First-principles data

## trigonal Rb26Si6O25 [P3, no. 143]
r²SCAN results
density: 3.75 g/cm³
energy above competing phases: 30 meV/atom
cohesive energy: 4.14 eV/atom

## beryllium-doped GaSb with a dopant concentration of 10^20.37 cm⁻³, annealed at 400 °C after growth at 700 °C, an anion share of 0.6 and a hydrogen partial pressure of 10^−1 bar
r2SCAN results
log10 of the holes per cm³: 20.37
acceptor level: 0.00997 eV
supersaturation: -0.0647 eV